YBiNb2O8 (C2) was studied in G₀W₀@r2SCAN (with r2SCAN's spin-orbit coupling added), where its computed direct QP gap (G₀W₀+SOC) equals 4.35 eV and its computed difference between the direct and fundamental band gaps (G0W0+SOC) equals 0.30 eV.